Within DFT-r2SCAN, a (010)-oriented surface of CaMg2S3 (space group Immm) (5.4 Å film) is found to have an E_vac − E_CBM of 1.71 eV.

Within DFT-r2SCAN, ordered Ga0.875Al0.125P (space group Pm) is found to have a lattice parameter along the a axis of 6.339 Å, a lattice constant b of 7.695 Å and a lattice parameter c of 6.658 Å.

Zirconium-site niobium (7-fold site) in Zr5Sn4 (space group P63/mcm) (1 in 20) was studied in DFT-r2SCAN, where its average DOS within approximately ±0.4 eV of the Fermi level equals 0.524 states/eV per atom.

Within DSH, ordered BeSn0.5Si0.5As2 (space group I-4) is found to have a calculated width of the largest electronic gap close to EF of 1.366 eV and a calculated electronic gap between occupied and empty levels of 1.366 eV.